Simulation summary

formula & symmetry & theory & computed band gap [eV] & experiment \\
\hline
Cd$_3$BeS$_4$ & I-42m & r2SCAN+rVV10 & 2.13 & - \\
SrLaNiRuO6 & Pc & DFT-HSE06 & 2.58 & - \\
zincblende cadmium selenide & - & DFT-HSE06 & 1.48 & band gap = 1.71 eV (zinc blende) \\
Na5GaGe2 & Ibam & DFT-HSE06 & 0.00 & - \\
Li$_2$SnS$_3$ & C2/c & DFT-HSE06 & 2.32 & band gap = 2.38 eV (monoclinic) \\
AgAlSnSe$_4$ & I-4 & DFT-HSE06 & 2.09 & AgAlSnSe4 (tetragonal): band gap = 1.85 eV \\
Ti$_6$Fe$_7$Al$_{16}$ & Fm-3m & DFT-r2SCAN & 0.00 & - \\
Ba4FeNbO8 & P21/c & DFT-HSE06 & 4.10 & - \\